HSEsol+SOC gives trigonal In$_{3}$Ag$_{2}$Co$_{2}$Sb$_{3}$ in P3m1 a DOS near E$_{F}$ (about ±0.2 eV) of 0.357 states/eV per atom. HSE predicts that monoclinic Na$_{2}$Al$_{2}$As$_{3}$ in P2$_{1}$/c (+1.2% biaxial strain parallel to (010)) has a calculated minimum direct energy gap of 1.895 eV, an E(ε) − E(0) of 1.579 meV atom⁻¹ and an average in-plane stress (σ$_{xx}$ + σ$_{yy}$)/2 (tensile > 0) of 0.895 GPa. GGA-PBEsol predicts that tetragonal Nb$_{5}$MoRu$_{4}$ in P4/mmm has a ΔE$_{f}$ of -0.2 eV per atom. SCAN+rVV10 gives AgBa2Fe2N3 in Cc a calculated minimum direct energy gap of 0.897 eV. r²SCAN gives monoclinic PtAuAg$_{10}$ in Cm (+1.6% uniaxial deformation along [010]) a d$_{max}$ from Au to its first coordination shell of 2.937 Å and a ⟨ε$_{⊥}$⟩ of -0.437 %. r²SCAN gives ScVNO in P4/mmm (on the lattice of LuVNO) a maximum local spin moment of 2.410 μ_B. AM05 gives rhombohedral RuCu$_{3}$Al$_{3}$ in R3m (+2% uniaxial deformation along [11-20]) a DOS near E$_{F}$ (about ±0.2 eV) of 0.534 states/eV per atom. GLLB-SC predicts that NaGaCl3Br in Cm (-2.4% uniaxial strain along [010]) has a calculated minimum direct energy gap of 6.638 eV. r²SCAN gives monoclinic CoNiAl$_{2}$ in P2$_{1}$/m a DOS near E$_{F}$ (about ±0.2 eV) of 0.548 states/eV per atom. HSE predicts that rhombohedral ordered Ga$_{0.625}$Al$_{0.375}$As in R3m (R3m chemical order, 38% hetero-pairs) (remark: doubtful: the cell may not be fully relaxed) has a calculated minimum direct energy gap of 1.622 eV. HSE predicts that fcc rhodium (-1% uniaxial deformation along [110]) has a DOS near E$_{F}$ (about ±0.2 eV) of 0.890 states/eV per atom and an average v$_{F}$ of 7.994 10⁵ m/s. HSE gives In2AgSb in Amm2 a DOS near E$_{F}$ (about ±0.2 eV) of 0.298 states/eV per atom and an average v$_{F}$ of 8.198 10⁵ m/s.